SiMe3(OEt) adsorbed on TiN(111), with a full layer of O in the places of the next N, adsorbed without dissociation, 1.08/nm² / r2SCAN+rVV10 (remark: an idealized termination; a bond of the surface opens) / shortest bond from adsorbate O to surface Ti: 2.00 Å / largest change in Si-O bond length on adsorption: 0.085 Å / largest change in C-O bond length on adsorption: 0.057 Å / largest change in Si-C bond length on adsorption: -0.019 Å
surface step CCCCC* ⟶ CCCC* + C* on the silicon-terminated (112) facet of tetragonal WSi₂ / RPBE//rev-vdW-DF2 (remark: not checked against measurements; the surface itself rearranges) / reaction energy (each species adsorbed separately): 0.81 eV
Ga₂NiSc (Cmcm, orthorhombic), r2SCAN-optimized geometry with lattice parameters a < c < b / DFT (r2SCAN) / product ρλ of resistivity and mean free path (constant mean free path, along a): 11.3 ×10⁻¹⁶ Ω m² / product ρλ of resistivity and mean free path (constant mean free path, along b): 18.4 ×10⁻¹⁶ Ω m² / product ρλ of resistivity and mean free path (constant mean free path, along c): 19.8 ×10⁻¹⁶ Ω m² / product ρλ of resistivity and mean free path (constant mean free path, from the conductivity's mean over directions): 15.5 ×10⁻¹⁶ Ω m²
bare monoclinic-phase HfO₂ (1̄11) substrate, C atom (bonded to 2 O and C, and to O of the surface) of intact adsorbed acetic acid, coverage 0.76 × 10¹⁴ cm⁻² / HSE06 ΔSCF on r2SCAN+rVV10 geometries (remark: not checked against measurements; at best metastable, as a reacted form is lower) / core-level C 1s binding-energy shift (relative to C bonded to 2 O and C in gaseous AcOH): -0.90 eV